Compound; Space group; Functional; Remark; B_0 [GPa]
In₃Al₂SbSe₆; C2/m; PET-MAD-S 1.6 (machine-learned potential); -; 49
Cu₃TiS₂Te₂; Cmm2; PET-OMAD-S (machine-learned potential); -; 35
LaCoAl6; P4/mmm; PET-OMAD-S (machine-learned potential); -; 84
SrH2PbO2Br2; Cm; MACE-MPA-0+D3(BJ) (machine-learned potential); -; 31
MnPd₅; P4/mmm; MACE-MPA-0 (machine-learned potential); not the ground state; 143
Lu₃Se₂SF₃; R32; DFT-PBEsol; -; 108
LiZn₂InSe₄; I4̄2m; HISS; -; 51
Ru₅IrNi₃; P31m; PET-OMat-S (machine-learned potential); -; 253
Cd₂HgZn₃Te₆; P3m1; Stillinger-Weber (force field); -; 48
Ca2CN2Cl2; C2/m; N12; -; 53
MgMoTeO₆; P312; DFT-PBEsol; -; 118
ordered Hg₀.₅Zn₀.₅Se₀.₇₅Te₀.₂₅; P4̄m2; DFT-PBEsol; -; 54
Ti₄NiAg; P4/mmm; PET-OMat-S (machine-learned potential); -; 120
CuAgCdSiTe₄; I4̄; PET-OMat-S (machine-learned potential); -; 43
ZrTa₂Ga₄; I4/mmm; DFT-PBEsol; -; 153
Y4NS3; I4/mmm; PET-MAD-S 1.6 (machine-learned potential); -; 96
Nb₆AlIn₂C₃; Cm; DFT-PBEsol; -; 176
Ti₂TaBi; P4/mmm; hybrid DFT (HSE06); -; 139
Cd₂SrS₃; Immm; SOGGA11; -; 61
ordered Al₀.₂₅Ga₀.₇₅Te; Pm3̄m; DFT-PBEsol; -; 59
LaSc2Ga2; I4/mmm; DFT-PBEsol; -; 68
La₃Sb₂Te; P3̄m1; SevenNet-0 (machine-learned potential); -; 53
MoRuAg; I4mm; PET-OMAD-S (machine-learned potential); -; 158
YPtP₂; I4̄m2; DFT-PBEsol; -; 136
V₈Au; I4/mmm; DFT-PBEsol; -; 202
Y4CSeS2; P2/m; PET-MAD-S 1.6 (machine-learned potential); -; 85
Pd₂Ga₃; P3̄m1; DFT-PBEsol; -; 122
ordered Zr₁.₅Ti₀.₅AgCu; I4mm; PET-OMat-S (machine-learned potential); -; 106
Mo₆RhNi; Pm3̄; MACE-MPA-0 (machine-learned potential); -; 279
CaCu₂SiTe₄; I4̄2m; HSEsol; doubtful: the cell is unstable against strain in DFT; 47
GaAl₃PN₃; Pm; PET-OMAD-S (machine-learned potential); -; 149
ordered Na₀.₅Li₁.₅SrO₂; Cm; DFT-PBEsol; -; 74